formula & space group & case & theory & remark & result & lab value \\
\hline
ordered Si$_{0.5}$Ge$_{0.5}$ & P3m1, no. 156 & - & PBEsol & - & unit cell dimension a 3.922 angstrom; cell length c 25.73 angstrom; volumetric mass density 3.904 g/cm^3; mean nearest-neighbour distance 2.389 angstrom; shortest distance between silicon and a neighbouring atom 2.342 angstrom & - \\
Cd$_{3}$HgS$_{2}$Se$_{2}$ & Pmm2, no. 25 & - & PBEsol & doubtful: the gap is so narrow that the bands may be inverted & directionally averaged hole effective mass (harmonic mean) 0.109 m_0 & - \\
zirconium disulfide & Fm-3m, no. 225 & - & PET-OMAD-S (machine-learned potential) & - & lowest optical-branch frequency at the BZ center (negative for an imaginary mode) 153.6 cm⁻¹ & - \\
InAlAsSb & P3m1 & - & PBEsol & - & elastic tensor component C$_{44}$ 20.87 GPa; Poisson's ratio ν$_{H}$ in the Hill approximation 0.292; H$_{V}$ (empirical estimate) 3.965 GPa; longitudinal wave velocity of the polycrystalline aggregate 4.268 km s⁻¹; transverse elastic wave velocity in the polycrystal 2.315 km s⁻¹; Debye characteristic temperature from elastic data 251.2 K & - \\
ordered Si$_{1.5}$Ge$_{1.5}$N$_{4}$ & Pm, no. 6 & +1% biaxial strain in the (001) plane, other dimensions held & CHGNet 0.3.0 (machine-learned potential) & - & elastic strain energy 2.854 meV per atom; average in-plane normal stress (+ tensile, − compressive) 3.888 GPa & - \\
InAlO$_{3}$ & R3c, no. 161 & - & TASK & - & calculated energy band gap 4.01 eV & - \\
SnSi$_{2}$ & Imm2, no. 44 & - & PBEsol & without LO-TO splitting & ω$_{max}$(Γ) 464 cm⁻¹ & - \\
Mg2AlNbS6 & R3 & - & PBE & doubtful & directionally averaged hole effective mass (harmonic mean) 0.558 m_0 & - \\
Hf$_{2}$WGeO$_{8}$ & P2, no. 3 & - & r2SCAN & - & volumetric mass density 7.449 g/cm^3; mean nearest-neighbour distance 1.951 angstrom; unit cell dimension a 5.660 angstrom; b-axis lattice constant 5.640 angstrom; cell length c 5.689 angstrom; conventional unit-cell parameter β 114.5 ° & - \\
MgCdH3F & Amm2 & - & r2SCAN & - & formation energy -0.81 eV atom⁻¹ & - \\
InGaO$_{3}$ & Pnma, no. 62 & - & PBEsol & - & calculated minimum direct band gap 1.780 eV & InGaO3 (β-Ga2O3 type, C2/m): band gap = 3.3 eV (approximate) \\
ordered In$_{0.5}$Ga$_{0.5}$Bi & R3m, no. 160 & - & LDA & - & DOS within ~0.2 eV of E$_{F}$ 0.121 states/eV per atom & - \\
SnSi$_{11}$ & Cm, no. 8 & -0.75% uniaxial strain along [001] & PBE & - & volume per atom 21.4 A^3/atom & - \\
Al$_{5}$P$_{2}$As$_{2}$Sb & Imm2, no. 44 & - & PBEsol & - & formation energy -0.39 eV atom⁻¹ & - \\
CaZn$_{2}$NSb & Pmmm, no. 47 & at 3 GPa & PBEsol & - & longest Ca–neighbour distance in the first coordination sphere 2.442 angstrom; ΔV/V$_{0}$ -3.504 % & - \\
CuZnSn$_{2}$O$_{6}$ & R3, no. 146 & - & SevenNet-l3i5 (machine-learned potential) & without LO-TO splitting & ω$_{max}$(Γ) 556 cm⁻¹ & - \\
YInGa$_{2}$O$_{6}$ & P-3m1, no. 164 & - & HSE06@PBE & - & calculated minimum direct band gap 3.731 eV & - \\
MgCdZnO$_{3}$ & P3m1, no. 156 & - & HSE06 & - & calculated minimum direct band gap 1.313 eV & - \\
Tl2LiBiCl6 & P4/mmm & - & HSE06@PBE & - & calculated minimum direct band gap 2.166 eV & - \\
ZnPdO$_{2}$ & Pmna, no. 53 & -1% biaxial strain in the (010) plane & HSE06@PBE & - & calculated minimum direct band gap 2.841 eV & - \\
W$_{7}$Co & C2/m, no. 12 & - & LDA & not the ground state & total magnetic moment per atom 0.18 μB/atom & - \\
ordered Si$_{0.125}$Ge$_{0.875}$ & P-43m, no. 215 & - & PBEsol & - & Voigt–Reuss–Hill shear modulus 49.91 GPa; E$_{Hill}$ 121.6 GPa; elastic tensor component C$_{11}$ 121.2 GPa; elastic tensor component C$_{12}$ 47.21 GPa; elastic tensor component C$_{44}$ 61.02 GPa; Poisson's ratio ν$_{H}$ in the Hill approximation 0.218 & - \\
PdGeO$_{2}$ & R-3m, no. 166 & -1.2% biaxial strain in the (0001) plane & PBEsol & - & unit cell dimension a 2.943 angstrom; cell length c 19.00 angstrom; volumetric mass density 7.377 g/cm^3; mean nearest-neighbour distance 2.025 angstrom; shortest Ge–neighbor distance in the first coordination shell 1.989 angstrom; longest Ge–neighbour distance in the first coordination sphere 1.989 angstrom & - \\
BaHf$_{2}$O$_{6}$Sr & Fm$\bar{3}$m & - & MACE-MPA-0 (machine-learned potential) & - & compression modulus 162 GPa & - \\
TaV$_{2}$WO$_{8}$ & Cmm2, no. 35 & - & r2SCAN & not the ground state; doubtful & formation energy -2.68 eV atom⁻¹ & - \\
Mn2FePtZn4 & Pmmm & +1% uniaxial strain along [100] & PBEsol & - & volume per atom 13.1 A^3/atom & - \\
lead metastannate & Pm-3m, no. 221 & at 20 GPa & r2SCAN & - & Poisson's ratio ν$_{H}$ in the Hill approximation 0.300; longitudinal wave velocity of the polycrystalline aggregate 6.445 km s⁻¹; transverse elastic wave velocity in the polycrystal 3.443 km s⁻¹; Debye characteristic temperature from elastic data 495.8 K & - \\
CdCuO$_{2}$ & P-4m2, no. 115 & - & LDA & - & DOS within ~0.2 eV of E$_{F}$ 0.232 states/eV per atom; Fermi-surface average of v$_{F}$ 5.000 10⁵ m/s; Voigt–Reuss–Hill shear modulus 35.63 GPa; E$_{Hill}$ 99.13 GPa; elastic tensor component C$_{11}$ 290.7 GPa; elastic tensor component C$_{12}$ 249.6 GPa & - \\
Bi$_{2}$RuFeO$_{6}$ & R3, no. 146 & +2% biaxial strain in the (0001) plane & PET-OMat-S (machine-learned potential) & - & elastic strain energy 6.833 meV per atom; average in-plane normal stress (+ tensile, − compressive) 4.139 GPa & - \\
Mg2Zn3S4Se & R3m & on the lattice of Cd2Zn3S4Se & r2SCAN & - & static relative permittivity 8.5 & - \\
Ca$_{2}$NiNbO$_{6}$ & P2$_{1}$/m, no. 11 & - & PBE+U & - & calculated lowest unoccupied minus highest occupied band energy on the Brillouin-zone sampling grid (can exceed the band gap, 0 if smaller than 0.1 eV) 0.00 eV & - \\
ReWS4 & Pm & - & rSCAN & - & DOS within ~0.2 eV of E$_{F}$ 0.436 states/eV per atom & - \\